Calculated properties

With DFT-LDA, we obtain for a neutral indium-on-gallium antisite (InGa) in orthorhombic In3GaPSb3 in #38 (32-atom cell, from the pure elements) (remark: doubtful: it includes the strain energy of another functional's geometry) an E_f of 0.07 eV.
Calculations on ZrSnS4 in Imma with DFT-LDA yield an a of 7.196 Å, a b-axis length of 7.217 Å, a c of 10.34 Å, a crystallographic density D_x of 4.185 g/cc, a nearest-neighbor distance averaged over all atoms of 2.535 Å and a shortest interatomic distance d_min of 2.532 Å.
With DFT (PBE), we obtain for cubic Ti2MnOs in #225 a magnetization M of 0.14 μ_B/atom.
With rigid-ion Morse (force field), we obtain for a (0001) slab of rhombohedral diiron trioxide in #167 (8.9 Å film) a surface energy γ of 3.66 J m-2. Experiment gives Fe2O3 (haematite, R-3c) a mean surface energy of 1.357 J/m² (surface free energy in vacuo).
Calculations on orthorhombic Sr2Sb2BiP in #74 with MACE-MPA-0 (machine-learned potential) yield a ΔH_f of -0.55 eV/atom.
With DFT (r2SCAN), we obtain for the (001) surface of rock-salt BaS in Fm-3m (9.6 Å film) a theoretical band gap E_g of 2.52 eV. Measurements on bulk BaS (Fm-3m) find a band gap of 4.0 eV.
Calculations on the neutral gallium vacancy (VGa) (next to 1 As and 3 P) in rhombohedral In3Ga2P2As3 in #160 (30-atom cell) with DFT (r2SCAN) yield a mean outward relaxation of the nearest neighbours around the defect of -0.572 Å and a largest atomic shift in the host crystal of 2.128 Å.
Calculations on a (11-20) slab of trigonal Mg3SSe2 in #156 (8.3 Å film) with DFT (PBE) yield a surface energy γ of 0.46 J m-2.
With DFT-LDA, we obtain for a (100) slab of tetragonal PdAu in #129 (5.7 Å film) a workfunction of 5.61 eV.
With DFT (r2SCAN), we obtain for a (0001) slab of corundum-type diindium trioxide in #167 (7.3 Å film) an electron affinity of 4.64 eV. In the lab, In2O3 (Ia-3) shows an electron affinity of 4.5 eV.
Calculations on a neutral tungsten-on-zirconium antisite (WZr) in MgCu2-type ZrW2 (24-atom cell, W-rich) with DFT (r2SCAN) yield an E_f of 1.37 eV.
With RPBE, we obtain for cubic LaAu in #221 an average DOS within approximately ±0.2 eV of the Fermi level of 0.927 states/eV per atom and an average v_F of 5.670 10⁵ m/s.
Calculations on a (110) slab of zinc-blende SiGe (6.0 Å film, hydrogen-capped) with DFT-LDA yield an ionization potential of 4.52 eV.
Calculations on the (110) surface of AgCuNiSn in F-43m (6.7 Å film) with DFT-LDA (remark: doubtful) yield an average DOS within approximately ±0.2 eV of the Fermi level of 0.522 states/eV per atom.
Calculations on orthorhombic V3Si4As2 in #21 with DFT (PBEsol) yield an average DOS within approximately ±0.2 eV of the Fermi level of 0.395 states/eV per atom.
Calculations on the neutral gallium vacancy (VGa) in hexagonal Cu3Ga in #194 (24-atom cell) with DFT (PBE) yield a mean outward relaxation of the nearest neighbours around the defect of -0.031 Å and a largest atomic shift in the host crystal of 0.056 Å.
Calculations on bismuth incorporated on the sulfur sublattice (BiS) (site 1 of 6) in monoclinic WMo3S6Se2 in #6 (8.33% Bi) with hybrid DFT (HSE06) yield a theoretical largest gap near E_F of 0.895 eV and a theoretical energy gap between occupied and unoccupied states of 0.000 eV.
Calculations on O1-cobalt(IV) oxide with DFT-LDA yield an average DOS within approximately ±0.4 eV of the Fermi level of 0.888 states/eV per atom, a spin polarisation near the Fermi level of -33.26 % and a maximum local spin moment of 0.526 μB.
Calculations on Ta substituting for Nb (site 1 of 6) in Nb2CN in P3m1 (16.7% Ta) with DFT (r2SCAN) yield an a of 3.031 Å, a c of 16.45 Å, a mean dopant–neighbour distance over the 6 closest atoms of 2.211 Å and a volumetric strain based on volume per atom of -0.036 %.
With PBE+D3(BJ), we obtain for In substituting for W in WVS4 in P-6m2 (1 in 4) an average DOS within approximately ±0.4 eV of the Fermi level of 0.529 states/eV per atom, a spin polarisation near the Fermi level of -16.65 %, a M_tot per cell of 2.995 μB and a maximum local spin moment of 0.723 μB.
Calculations on monoclinic NaLiNb2Br12 in #7 with MACE-MPA-0+D3(BJ) (machine-learned potential) (remark: without LO-TO splitting) yield a top zone-centre optical mode of 280 1/cm.
With SevenNet-0+D3(BJ) (machine-learned potential), we obtain for tetragonal Na2Li4CdCl8 in #139 a ΔH_f of -1.82 eV/atom.
With DFT-LDA, we obtain for CaHfO2F2 in R3m an a of 3.653 Å and a c of 18.06 Å.
With AM05, we obtain for the (11-20) surface of Cs2O in R-3m (4.3 Å film) a surface energy γ of 0.13 J m-2.
With DFT (PBE), we obtain for trigonal WSiC2 in #156 an average DOS within approximately ±0.2 eV of the Fermi level of 0.269 states/eV per atom and an average v_F of 4.619 10⁵ m/s.
With r2SCAN+D3(BJ), we obtain for trigonal GeSSe in #156 a mean atomic volume of 21.1 Å³ per atom.
Calculations on a neutral Si vacancy (next to 2 Ni, 2 Ru and 6 Si) in RuNi3Si8 in Cmmm (24-atom cell) with DFT (r2SCAN) yield an average DOS within approximately ±0.4 eV of the Fermi level of 0.263 states/eV per atom.
Calculations on a (110) slab of ZB indium monophosphide (4.2 Å film) with MACE-MPA-0 (machine-learned potential) yield a surface energy γ of 0.49 J m-2. Experiment gives it a surface energy of 0.86 J/m² (single crystal, (110) face, indentation bend fracture).
With DFT-LDA, we obtain for orthorhombic Ga2HfZrP4F2 in #44 a theoretical band gap E_g of 0.00 eV.
With SevenNet-0 (machine-learned potential), we obtain for nitrogen incorporated on the oxygen sublattice (NO) in hexagonal dilithium peroxide in #194 (1 in 16) an energy of substitution of 2.97 eV.
Calculations on silver incorporated on the zinc sublattice (AgZn) in cubic Mg3ZnS4 in #221 (1 in 4) with HSE06+D3(BJ) yield a theoretical largest gap near E_F of 1.121 eV and a theoretical energy gap between occupied and unoccupied states of 0.000 eV.
With DFT (PBEsol), we obtain for a (010) slab of orthorhombic bismuth selenide iodide in #62 (4.2 Å film) a surface energy γ of 0.24 J m-2.